Simulation summary

At the LDA level, the tetragonal Br2HK (1 0 0) surface (space group I4/mcm) (7.3 Å thick) shows an EA of 2.61 eV.
According to r2SCAN, Te on the Br site (Te_Br) in a sheet of Br2SeSr2 (site fraction 1/14) has a valence band maximum below the vacuum level of 6.45 eV.